Computed values

one titanium atom incorporated on the silicon sublattice in the outermost plane of the silicon-terminated (011) face of IrSi, b < a < c setting
functional: BEEF-vdW on rescaled rev-vdW-DF2 geometries
remark: the same calculation in rev-vdW-DF2 missed its lab check on pure metals
substitution energy (Ti taken from solid Ti, Si returned to solid Si): 0.25 eV

PtAl2 [Fm-3m]
functional: r2SCAN + defect scattering theory
remark: not checked against measurements
residual resistivity per at.% of excess Al (dilute limit, with interstitial Al as the compensating defect): 8.91 μΩ cm

a-Al2O3 slab with 7.2 surface OH per nm², 1,3-dimethylimidazol-2-ylidene adsorbed, 1.11 nm² periodic slab, gas held at 10 Pa
functional: transition-state theory on rev-vdW-DF2//r2SCAN+rVV10
remark: not checked against measurements; one patch of a glass that a learned potential made; the slab has a lower form
log10 of the equilibrium fractional coverage by the intact molecule, ignoring reactions (250 °C): 0.0

t-phase ZrO2 (P42/nmc) with 12.5% Sb (cation-site basis) and 3.12% compensating O vacancies (O-site basis), fully relaxed Zr28Sb4O62 supercell, one special quasi-random structure
functional: r2SCAN+rVV10
remark: the tetragonal cell is distorted, and is tetragonal only on average
volume per cation site: 34.31 Å³

amorphous In-Ga oxide (In:Ga = 1:1), In atom (with a share of the trapped electrons; neighbours O at 2.11, 2.17, 2.17, 2.37 and 2.41 Å; nearest metal In at 2.70 Å; 3.04 Å from the defect) at interstitial H (charge -1; as a hydroxyl; nearest metals In at 2.6 Å, In at 2.7 Å, Ga at 2.8 Å, In at 2.8 Å and In at 3.0 Å)
functional: r2SCAN meta-GGA
remark: a learned potential made the glass; the structure isn't a minimum in HSE06; metals trap two of the electrons, and in HSE06 such forms are almost never as stable as charge +1; includes a lasting rearrangement of the glass
gain of s electrons in the atom's sphere (relative to the same atom without the defect): 0.06

the reaction CH3CH2CH2CH2* → CH3CH2CH2CH* + H* on Al/Sc-terminated Al3Sc(111)
functional: optB88-vdW//rev-vdW-DF2
remark: not checked against measurements
reaction energy (each species adsorbed separately): -0.34 eV

GaAl7N8 [Cm], Sn on Al's site, an ordered alloy, on the 4b site with 4 N neighbours at a mean 1.89 Å
functional: DD-RSH-CAM
distance from the Sn atom to its nearest neighbour, N (charge +1): 2.01 Å
displacement of the Sn atom from the lattice site (charge +1): 0.02 Å
distance from the Sn atom to its nearest neighbour, N (charge -1): 2.13 Å
displacement of the Sn atom from the lattice site (charge -1): 0.09 Å

α-cristobalite SiO2(101) with 4.9 single silanols per nm², then modified (added HCl: 1.2 per nm²), recoil ejection of Cl from the surface, kick along the outward normal to the Cl atom, which has no covalent bonds to the surface and is outermost, 1.63 nm² cell at 0 K
functional: r2SCAN+rVV10 on r2SCAN geometries
remark: not checked against measurements; it's an ion on the surface but leaves neutral, so this includes moving an electron
frozen-atom removal energy (to take neutral Cl far away with every atom frozen): 5.70 eV